r2SCAN+rVV10 run on fcc Rh (110) on top of bcc W (110) finished: work of separation = 5.58 J/m², shortest distance across = 2.49 Å, contact potential = -0.450 eV
HSE06 + spin-orbit coupling run on InxGa1−xAs (x = 0.375)/InxAl1−xP (x = 0.375) heterojunction grown on In0.375Ga0.625As(001) finished: electron barrier from the first layer into the second = 0.478 eV, hole barrier from the first layer into the second = 0.613 eV, calculated first layer's gap = 0.743 eV, calculated second layer's gap = 1.83 eV
r2SCAN+rVV10 with HSE06 band edges run on hexagonal Hf (10-10) contact to orthorhombic AlGaN2 (010) [wurtzite (10-10)] (remark: this method failed a lab check: a barrier's change between two metals on one substrate) finished: electron barrier = 1.99 eV, hole barrier = 2.40 eV
r2SCAN+rVV10 run on P4/mbm Hf3Si2(111) on P63mc AlN(10-10) finished: shortest distance across = 2.16 Å, interface dipole = 0.590 eV
r2SCAN with hybrid band edges run on amorphous La0.6P0.4O1.9 on 4H-SiC (remark: a learned potential made the glass) finished: hole barrier = 1.83 eV
r2SCAN+rVV10 run on ZrO2 (001) (tetragonal zirconia type) with a Fe (110) overlayer finished: spacing = 1.51 Å
r2SCAN+rVV10 with HSE06 band edges run on Fm-3m RbI(110) on Fd-3m Ag2MoO4(110) finished: valence offset (film less substrate) = -0.0345 eV, conduction offset (film less substrate) = 1.08 eV
r2SCAN+rVV10 with HSE06 band edges run on enargite-type Cu3PSe4 (010)/wurtz-stannite Cu2ZnSiS4 (010) heterointerface finished: valence offset (film less substrate) = 0.775 eV, conduction offset (film less substrate) = -0.853 eV
r2SCAN+rVV10 run on body-centered tetragonal In (110) on top of grossite CaAl4O7 (11-1) finished: shortest distance across = 2.23 Å
r2SCAN+rVV10 run on rhombohedral LiPb (10-11) on top of cubic NaCl (100) finished: shortest distance across = 2.57 Å, interface dipole = 1.09 eV
r2SCAN+rVV10 run on Zr6CuSn2 in I4/mcm finished: calculated band gap = 0.00 eV
r2SCAN+rVV10 run on B2 VTc (110) on top of tetragonal ZnF2 (110) (remark: this method failed a lab check: work of separation) finished: work of separation = 1.32 J/m²
r2SCAN meta-GGA run on MgNb4N3 in R-3m finished: density = 7.12 g/cm³, energy above competing phases = 135 meV/atom, cohesive energy = 6.20 eV/atom, states at Fermi level = 0.42 per eV per atom
r2SCAN+rVV10 run on DyNi2Si2 in I4/mmm, partner: Cu(001) finished: work of adhesion to Cu(001) by r2SCAN+rVV10 = 3.28 J/m², wetting ratio with Cu(001) by r2SCAN+rVV10 = 0.80, energy of the interface with Cu(001) by r2SCAN+rVV10 = 0.85 J/m²
r2SCAN meta-GGA run on YOs4Si2 in P42/mnm finished: volume = 15.5 Å³/atom
r2SCAN+rVV10 run on cubic Rb2O (111) on top of tetragonal Na2HgO2 (001), fit 3 finished: work of separation = 0.230 J/m², shortest distance across = 3.01 Å, interface dipole = -0.313 eV
r2SCAN+rVV10 with HSE06 band edges run on α-SrTa2O6 (100)/rhombohedral LaAlO3 (10-14) heterointerface finished: valence offset (film less substrate) = -0.617 eV, conduction offset (film less substrate) = -1.06 eV
r2SCAN+rVV10 run on P42/mnm MoO2(101) on P63/mmc Er(10-10) finished: work of separation = 4.99 J/m², shortest distance across = 2.13 Å
r2SCAN+rVV10 run on Ir(001) on CaF2(111) (fluorite structure) finished: spacing = 2.34 Å
r2SCAN+rVV10 run on cubic Ir (100) on top of cubic FeCo (110), fit 2 finished: work of separation = 5.41 J/m², shortest distance across = 2.38 Å, contact potential = 0.709 eV
r2SCAN meta-GGA run on RhPtBe4 in F222 finished: density = 9.12 g/cm³, energy above competing phases = 18 meV/atom, cohesive energy = 5.00 eV/atom, states at Fermi level = 0.22 per eV per atom
r2SCAN meta-GGA run on Mg3Zn3In2N2S6(010) surface in Pca21 finished: ionization energy = 6.66 eV
r2SCAN+rVV10 run on cubic Ir (110) on top of orthorhombic Ag3Sn (100) finished: work of separation = 3.37 J/m², shortest distance across = 2.63 Å, contact potential = 0.629 eV
r2SCAN meta-GGA run on Tl in contact with SiGe (110) finished: interface energy = 0.849 J/m²
HSE06 + spin-orbit coupling run on InxGa1−xSb (x = 0.1875)/In0.25Al0.25Ga0.5Sb heterojunction grown on GaSb(001) finished: electron barrier from the first layer into the second = 0.275 eV, hole barrier from the first layer into the second = 0.0896 eV, calculated first layer's gap = 0.425 eV, calculated second layer's gap = 0.790 eV
r2SCAN+rVV10 with HSE06 band edges run on cubic InSb (110)/wurtz-stannite AgCd2GaS4 (100) heterointerface finished: valence offset (film less substrate) = 1.59 eV, conduction offset (film less substrate) = -0.549 eV
r2SCAN+rVV10 with HSE06 band edges run on wurtzite-structured BeO (10−10) with a Ni (001) overlayer finished: electron barrier = 5.22 eV
r2SCAN with HSE06 band edges run on W in contact with AlAs (110) (remark: this method failed a lab check: a barrier's change between two contacts on one III–V crystal; this method failed a lab check: a barrier's change between two nitrides or other such compounds on Si or Ge) finished: electron barrier = 0.576 eV, hole barrier = 1.42 eV
r2SCAN+rVV10 run on Fm-3m Ag(111) on R-3 CaSnF6(01-12) finished: shortest distance across = 2.54 Å, interface dipole = -0.253 eV
r2SCAN meta-GGA run on Ca4PbTi3O12 in P-1 finished: volume = 11.8 Å³/atom
r2SCAN+rVV10 run on orthorhombic TiSi (001) on top of monoclinic HfO2 (10-1) finished: shortest distance across = 1.73 Å, interface dipole = 0.697 eV
HSE06 + spin-orbit coupling run on GaAs1−xPx (x = 0.0625)/InxAl1−xP (x = 0.1875) heterojunction grown on GaAs(001) finished: electron barrier from the first layer into the second = -0.170 eV, hole barrier from the first layer into the second = 0.855 eV, calculated first layer's gap = 1.35 eV, calculated second layer's gap = 2.04 eV